ωB97M-V//r2SCAN+rVV10 run on bulk LiF (space group Fm-3m), etch reaction LiF(s) + Hdmae(g) → Li(dmae)(g) + HF(g) (dmae = 2-dimethylaminoethoxide) (remark: only r2SCAN+rVV10 has a lab check's verdict) finished: overall reaction energy per atom removed = 3.29 eV